First-principles data

* rhombohedral Ga2ScInO6 [R3, #146], (0001)-plane biaxial strain: -1%: GGA-PBEsol strain perpendicular to the (0001) plane 0.886 %
* Ge2SbAlSe5 [P3m1], +1.6% biaxial strain in the (0001) plane: rev-vdW-DF2 strain perpendicular to the (0001) plane -1.453 %
* hexagonal HfW3C2 [P63/mmc, #194], (0001)-plane biaxial strain: +1%: GGA-PBEsol strain perpendicular to the (0001) plane -0.939 %
* In2GaAlO6 [R3], +2% biaxial strain in the (0001) plane: GGA-PBEsol strain perpendicular to the (0001) plane -1.564 %
* trigonal Ta3NbS7Se [P3m1, #156], (0001)-plane biaxial strain: +1.5%: PBE+D3(BJ) strain perpendicular to the (0001) plane -0.780 %
* trigonal Ga6AsN5 [P31m, #157], (0001)-plane biaxial strain: +1.6%: GGA-PBE strain perpendicular to the (0001) plane -0.720 %
* trigonal MnCoNi [P3m1, #156], (0001)-plane biaxial strain: -1.5%: GGA-PBEsol strain perpendicular to the (0001) plane 0.637 %
* rhombohedral ordered Sc0.5Al0.5N [R-3m, #166], (0001)-plane biaxial strain: +1%: DFT-LDA strain perpendicular to the (0001) plane -0.367 %
* trigonal In3Al3N5P [P3m1, #156], (0001)-plane biaxial strain: +2.4%: r²SCAN strain perpendicular to the (0001) plane -1.667 %
* CdZn2S3 [R3], -1% biaxial strain in the (0001) plane: GGA-PBE strain perpendicular to the (0001) plane 0.684 %
* rhombohedral Ti4HfCN4 [R3m, #160], (0001)-plane biaxial strain: -2.25%: GGA-PBEsol strain perpendicular to the (0001) plane 1.623 %
* trigonal Sn4Ge2SeTe5 [P3m1, #156], (0001)-plane biaxial strain: -1.5%: GGA-PBE strain perpendicular to the (0001) plane 1.682 %